Task: estimate the r2SCAN + T-matrix and Boltzmann transport result for Al in an interstitial position (Al_i) in 4H-CSi (P6_3mc) (4H polytype, +1 charge state, free-carrier scattering neglected, directionally averaged) (remark: this method missed its lab check on dopants that give free carriers; the defect's scattering is probably a little low).
Answer: lattice thermal conductivity at 300 K (1e17 defects/cm³) 428 W/(m K), lattice thermal conductivity at 300 K (1e18 defects/cm³) 419 W/(m K), lattice thermal conductivity at 300 K (1e19 defects/cm³) 357 W/(m K) and lattice thermal conductivity at 300 K (1e20 defects/cm³) 206 W/(m K)

Q: What does r2SCAN + T-matrix and Boltzmann transport give for In-site B (B_In) in rhombohedral GaInO4Zn (R3m) (ordered supercell, q = +3, 1 unpaired electron, off-site B, no phonon–carrier scattering, 1×10²⁰ cm⁻³, direction-averaged) (remark: this method missed its lab check on dopants that give free carriers; the defect's scattering is probably a little low; leaves out scattering by the defect's spin or reorientation; the real, disordered material conducts heat much less well)?
A: The lattice thermal conductivity at 300 K (free paths limited by boundaries to 20 nm) is 4.23 W/(m K), the lattice thermal conductivity at 300 K (free paths limited by boundaries to 100 nm) is 6.40 W/(m K) and the lattice thermal conductivity at 300 K (free paths limited by boundaries to 1000 nm) is 9.86 W/(m K).

Task: estimate the PBEsol (partly with r2SCAN force constants) + T-matrix and Boltzmann transport result for Zn-site As (As_Zn) in TeZn (q = +1, n_def = 1 × 10²⁰ cm⁻³, no scattering by free carriers) (remark: the same calculation in r2SCAN missed its lab check on dopants that give free carriers; from a small supercell, whose images affect the defect strongly).
Answer: lattice thermal conductivity at 300 K (with only the defect's mass change) 21.5 W/(m K)

Q: What does PBEsol (partly with r2SCAN force constants) + T-matrix and Boltzmann transport give for Cr in an interstitial position (Cr_i) in AlN (charge state +3, 3 unpaired electrons, free-carrier scattering neglected, defect concentration 1 × 10²⁰ cm⁻³, directionally averaged) (remark: the same calculation in r2SCAN missed its lab check on dopants that give free carriers; the defect's scattering is probably a little low; leaves out scattering by the defect's spin or reorientation)?
A: The lattice thermal conductivity at 300 K (free paths limited by boundaries to 20 nm) is 23.9 W/(m K), the lattice thermal conductivity at 300 K (free paths limited by boundaries to 100 nm) is 45.4 W/(m K) and the lattice thermal conductivity at 300 K (free paths limited by boundaries to 1000 nm) is 75.8 W/(m K).

Q: What does HSE06 (partly with r2SCAN force constants) + T-matrix and Boltzmann transport give for interstitial Al in rutile GeO2 (P42/mnm) (charge +3, no free-carrier scattering, 1e20 defects/cm³) (remark: the same calculation in r2SCAN missed its lab check on dopants that give free carriers; the defect's scattering is probably a little low)?
A: The lattice thermal conductivity at 300 K (perpendicular to c) is 24.6 W/(m K) and the lattice thermal conductivity at 300 K (along c) is 46.1 W/(m K).

Q: What does r2SCAN + T-matrix and Boltzmann transport give for Fe in an interstitial position (Fe_i) in InN (1 × 10^20 defects per cm^3, each with charge +2 and 4 unpaired electrons, no phonon scattering by free carriers) (remark: this method missed its lab check on dopants that give free carriers; the defect's scattering is probably a little low; leaves out scattering by the defect's spin or reorientation)?
A: The lattice thermal conductivity at 300 K (perpendicular to c) is 51.5 W/(m K) and the lattice thermal conductivity at 300 K (along c) is 53.3 W/(m K).

Q: What does r2SCAN + T-matrix and Boltzmann transport give for Cl in an interstitial position (Cl_i) in cubic BN (F-43m) (defect charge +1, carrier-phonon scattering not included) (remark: this method missed its lab check on dopants that give free carriers; the defect's scattering is probably a little low; may not be converged in the phonon mesh; rough, as a distortion around the defect is nearly unstable)?
A: The lattice thermal conductivity at 300 K (1e17 defects/cm³) is 808 W/(m K), the lattice thermal conductivity at 300 K (1e18 defects/cm³) is 770 W/(m K), the lattice thermal conductivity at 300 K (1e19 defects/cm³) is 578 W/(m K), the lattice thermal conductivity at 300 K (1e20 defects/cm³) is 213 W/(m K) and the lattice thermal conductivity at 300 K (1e21 defects/cm³) is 37.9 W/(m K).

Task: estimate the HSE06 (partly with r2SCAN force constants) + T-matrix and Boltzmann transport result for Si-site As (As_Si) in β-N4Si3 (q = -3, As relaxed off-site to a vacancy–interstitial-like geometry, no electron–phonon scattering, defect density 1e20 cm⁻³, isotropic average) (remark: the same calculation in r2SCAN missed its lab check on dopants that give free carriers; this method makes the pure crystal's conductivity far too high).
Answer: lattice thermal conductivity at 300 K (with only the defect's mass change) 120 W/(m K)

Q: What does HSE06 (partly with r2SCAN force constants) + T-matrix and Boltzmann transport give for Mg-site Sb (Sb_Mg) in MgO (q = -1, n_def = 1 × 10²⁰ cm⁻³, no scattering by free carriers) (remark: the same calculation in r2SCAN missed its lab check on dopants that give free carriers; may not be converged in the phonon mesh)?
A: The lattice thermal conductivity at 300 K (with only the defect's mass change) is 44.2 W/(m K).

Q: What does PBEsol (partly with r2SCAN force constants) + T-matrix and Boltzmann transport give for Ga-site Rh (Rh_Ga) in β-Ga2O3 (Ga(oct) site, charge state 0, [defect] = 1 × 10²⁰ cm⁻³, directional average) (remark: the same calculation in r2SCAN missed its lab check)?
A: The lattice thermal conductivity at 300 K (with only the defect's mass change) is 16.6 W/(m K) and the lattice thermal conductivity at 300 K (with only the defect's force-constant change) is 16.3 W/(m K).

Q: What does HSE06 (partly with r2SCAN force constants) + T-matrix and Boltzmann transport give for In-site Cr (Cr_In) in InP (uncharged, 3 unpaired e⁻) (remark: the same calculation in r2SCAN missed its lab check; leaves out scattering by the defect's spin or reorientation; rough, as it's largely extrapolated to long waves; rough, as its electronic state depends on the k-points; rough, as an atom is too loosely held to be harmonic)?
A: The lattice thermal conductivity at 300 K (1e21 defects/cm³) is 1.74 W/(m K).

Task: estimate the PBEsol (partly with r2SCAN force constants) + T-matrix and Boltzmann transport result for a substitutional Na impurity (Na_Ge) in Ge (charge state -3, off-site Na (interstitial–vacancy-like), free-carrier scattering neglected, defect concentration 1×10²⁰ cm⁻³) (remark: the same calculation in r2SCAN missed its lab check on dopants that give free carriers; from a small supercell, whose images affect the defect strongly; the host's gap nearly or wholly closes in this functional; rough, as an atom is too loosely held to be harmonic; sensitive to a small gap between the defect's levels).
Answer: lattice thermal conductivity at 300 K (with only the defect's mass change) 45.3 W/(m K) and lattice thermal conductivity at 300 K (with only the defect's force-constant change) 19.2 W/(m K)

Task: estimate the r2SCAN + T-matrix and Boltzmann transport result for In-site Co (Co_In) in bixbyite In2O3 (S6 In site, +1 charge, spin-polarized with 1 unpaired electron(s), phonon–carrier scattering neglected, defect density 1e20 cm⁻³) (remark: this method missed its lab check on dopants that give free carriers; the defect's scattering is probably a little low; leaves out scattering by the defect's spin or reorientation; the change in the bonds probably reaches beyond the atoms calculated).
Answer: lattice thermal conductivity at 300 K (free paths limited by boundaries to 20 nm) 3.56 W/(m K), lattice thermal conductivity at 300 K (free paths limited by boundaries to 100 nm) 5.95 W/(m K) and lattice thermal conductivity at 300 K (free paths limited by boundaries to 1000 nm) 10.1 W/(m K)

Q: What does r2SCAN + T-matrix and Boltzmann transport give for Ru on Al's site in zinc-blende AlP (F-43m) (charge +1, no free-carrier scattering) (remark: this method missed its lab check on dopants that give free carriers; the defect's scattering is probably a little low)?
A: The lattice thermal conductivity at 300 K (1e17 defects/cm³) is 106 W/(m K), the lattice thermal conductivity at 300 K (1e18 defects/cm³) is 104 W/(m K), the lattice thermal conductivity at 300 K (1e19 defects/cm³) is 90.0 W/(m K), the lattice thermal conductivity at 300 K (1e20 defects/cm³) is 49.4 W/(m K) and the lattice thermal conductivity at 300 K (1e21 defects/cm³) is 16.9 W/(m K).

Task: estimate the HSE06 (partly with r2SCAN force constants) + T-matrix and Boltzmann transport result for interstitial P in α-Al2O3 (R-3c) (charge -1, no free-carrier scattering, 1e20 defects/cm³) (remark: the same calculation in r2SCAN missed its lab check on dopants that give free carriers; the defect's scattering is probably a little low).
Answer: lattice thermal conductivity at 300 K (perpendicular to c) 23.0 W/(m K) and lattice thermal conductivity at 300 K (along c) 23.8 W/(m K)

Task: estimate the PBEsol (partly with r2SCAN force constants) + T-matrix and Boltzmann transport result for Pt in an interstitial position (Pt_i) in zinc-blende GeSi (modeled as ordered, uncharged defects at 1E20/cm³) (remark: the same calculation in r2SCAN missed its lab check; may not be converged in the phonon mesh; from a small supercell, whose images affect the defect strongly; the real, disordered material conducts heat much less well; rough, as an atom is too loosely held to be harmonic).
Answer: lattice thermal conductivity at 300 K (with only the defect's force-constant change, as if it had no mass) 53.7 W/(m K)